| Compound | Symmetry | System | Method | Remark | Result |
|---|---|---|---|---|---|
| L10 ZnPd | P4/mmm | (101) slab | RPBE | - | C adsorption energy (RPBE) 4.384 eV; *CH$_3$ adsorption energy ΔE from RPBE 1.27 eV; DFT-RPBE adsorption energy of atomic carbon minus that of CH$_3$ 3.12 eV |
| Ga$_4$HgSb$_4$Te | R3m | - | DFT-r2SCAN | - | energy cost of the most favourable interchange of two atoms of different species 0.10 eV |
| CdCu$_2$SiSe$_3$S | Pmn2$_1$ | (230) slab | r2SCAN+rVV10 | perhaps lowered by a distortion | E$_{surf}$ 0.45 J/m^2 |
| MgNi3O4 | Pm-3m | - | r2SCAN+U | - | maximum atomic magnetic moment μ$_{max}$ 1.65 Bohr magnetons; magnetization 0.00 T; E(lowest non-FM order) − E(FM) -119 meV per magnetic atom |
| W$_{15}$HfC$_{16}$ | Fmm2 | dilute-limit Hf incorporation | DFT-r2SCAN | - | enthalpy of solution of the dopant 0.37 eV; dopant ΔH$_{sol}$ at saturation 2.54 eV; ΔV per solute atom 4.1 Å3; dopant–vacancy binding energy 0.73 eV |
| Zr4NbC4 | I4/m | (310) surface | DFT-r2SCAN | - | vacuum work function 3.53 eV |
| LiCa$_7$O$_{16}$ | P1 | (100) slab | DFT-r2SCAN | may be polar | E$_{surf}$ 0.51 J/m^2 |
| 4H-barium rhodate | - | (10-11) slab | DFT-r2SCAN | - | E$_{surf}$ 1.02 J/m^2 |